DFT results

formula	system	theory	height of H above the clean surface's top atoms [Å]	distance from H to the nearest Ni [Å]	distance from H to the nearest Si [Å]	distance from H to the nearest other H of the layer [Å]	Bader charge of H [e]
subsurface interstitial H under the Ni-terminated δ-Ni2Si(100) surface	axes b < a < c, the most weakly bound atom of an adsorbed layer of 9.6 H atoms/nm² (5 per cell), with the others left on the surface, most stable site 2.15 to 4.3 Å deep	rev-vdW-DF2	-3.96	1.65	1.94	4.81	-0.19